1. FrSeO2F (#11): r2SCAN per-atom electron population of the occupied Se(4p) states 2.1, band center ε_4p − E_VBM of occupied Se states -4.30 eV, per-atom electron population of the occupied O(2p) states 4.9, band center ε_2p − E_VBM of occupied O states -1.84 eV, per-atom electron population of the occupied F(2p) states 5.6, band center ε_2p − E_VBM of occupied F states -3.52 eV
2. Sc6PTe5 (#12): r2SCAN per-atom electron population of the occupied Sc(3d) states 1.9, normalized first moment of the occupied Sc 3d projected density of states about EF -2.53 eV, per-atom electron population of the occupied P(3p) states 4.0, normalized first moment of the occupied P 3p projected density of states about EF -3.78 eV, per-atom electron population of the occupied Te(5s) states 1.7, normalized first moment of the occupied Te 5s projected density of states about EF -12.38 eV
3. Eu3IrO7 (#63): r2SCAN per-atom electron population of the occupied Eu(5d) states 1.1, normalized first moment of the occupied Eu 5d projected density of states about EF -3.64 eV, per-atom electron population of the occupied Eu(4f) states 6.3, normalized first moment of the occupied Eu 4f projected density of states about EF -1.14 eV, per-atom electron population of the occupied Ir(5d) states 6.3, normalized first moment of the occupied Ir 5d projected density of states about EF -4.64 eV
4. Mn3O2(BO3) (P2/m): r²SCAN+U per-atom electron population of the occupied Mn(3d) states 5.1, band center ε_3d − E_VBM of occupied Mn states -3.23 eV, per-atom electron population of the occupied B(2p) states 1.0, band center ε_2p − E_VBM of occupied B states -6.02 eV, per-atom electron population of the occupied O(2p) states 5.1, band center ε_2p − E_VBM of occupied O states -4.44 eV
5. Ca2Pd17 (#166): r2SCAN per-atom electron population of the occupied Pd(4d) states 9.3, normalized first moment of the occupied Pd 4d projected density of states about EF -2.48 eV
6. C30H28Cl2N4O2Pt (#2): r²SCAN+rVV10 per-atom electron population of the occupied C(2p) states 2.8, band center ε_2p − E_VBM of occupied C states -5.10 eV, per-atom electron population of the occupied O(2p) states 4.2, band center ε_2p − E_VBM of occupied O states -5.70 eV, per-atom electron population of the occupied Cl(3p) states 5.5, band center ε_3p − E_VBM of occupied Cl states -2.10 eV
7. K2PtPaO6 (#225): r2SCAN per-atom electron population of the occupied K(3p) states 6.0, normalized first moment of the occupied K 3p projected density of states about EF -11.88 eV, per-atom electron population of the occupied Pt(5d) states 7.3, normalized first moment of the occupied Pt 5d projected density of states about EF -4.27 eV, per-atom electron population of the occupied Pa(6d) states 1.8, normalized first moment of the occupied Pa 6d projected density of states about EF -3.34 eV
8. Pt3Cu2In (#65): r2SCAN per-atom electron population of the occupied In(5p) states 2.2, normalized first moment of the occupied In 5p projected density of states about EF -4.57 eV
9. CaLaNi2Ga4 (#38): r2SCAN per-atom electron population of the occupied La(5d) states 2.3, normalized first moment of the occupied La 5d projected density of states about EF -2.29 eV, per-atom electron population of the occupied La(4f) states 0.2, normalized first moment of the occupied La 4f projected density of states about EF -1.56 eV, per-atom electron population of the occupied Ni(3d) states 8.9, normalized first moment of the occupied Ni 3d projected density of states about EF -1.94 eV
10. Ca3Cu (#62): r2SCAN per-atom electron population of the occupied Cu(3d) states 9.9, normalized first moment of the occupied Cu 3d projected density of states about EF -2.95 eV
11. RhPdZnSn (F-43m): r2SCAN per-atom electron population of the occupied Sn(5s) states 1.3, normalized first moment of the occupied Sn 5s projected density of states about EF -8.86 eV, per-atom electron population of the occupied Sn(5p) states 2.9, normalized first moment of the occupied Sn 5p projected density of states about EF -4.37 eV
12. Sc11Al2Ge8 (#139): r2SCAN per-atom electron population of the occupied Sc(3d) states 1.9, normalized first moment of the occupied Sc 3d projected density of states about EF -1.96 eV, per-atom electron population of the occupied Al(3p) states 2.4, normalized first moment of the occupied Al 3p projected density of states about EF -3.20 eV, per-atom electron population of the occupied Ge(4s) states 1.4, normalized first moment of the occupied Ge 4s projected density of states about EF -8.75 eV
13. Rh2Pt3 (#139): r2SCAN per-atom electron population of the occupied Rh(4d) states 8.1, normalized first moment of the occupied Rh 4d projected density of states about EF -2.91 eV, per-atom electron population of the occupied Pt(5d) states 8.9, normalized first moment of the occupied Pt 5d projected density of states about EF -3.69 eV
14. SrRhIrAs2 (#119): r2SCAN per-atom electron population of the occupied As(4p) states 3.7, normalized first moment of the occupied As 4p projected density of states about EF -4.65 eV
15. Tl2CoF4 (#12): r²SCAN+U per-atom electron population of the occupied Tl(6s) states 1.8, band center ε_6s − E_VBM of occupied Tl states -2.99 eV, per-atom electron population of the occupied Tl(6p) states 0.5, band center ε_6p − E_VBM of occupied Tl states -3.86 eV, per-atom electron population of the occupied Co(3d) states 7.1, band center ε_3d − E_VBM of occupied Co states -2.17 eV
16. CsCl-type neptunium arsenide (#221): r2SCAN per-atom electron population of the occupied Np(6d) states 2.3, per-atom electron population of the occupied Np(5f) states 4.1, normalized first moment of the occupied Np 5f projected density of states about EF -1.38 eV, per-atom electron population of the occupied As(4s) states 1.5, normalized first moment of the occupied As 4s projected density of states about EF -10.68 eV, per-atom electron population of the occupied As(4p) states 3.5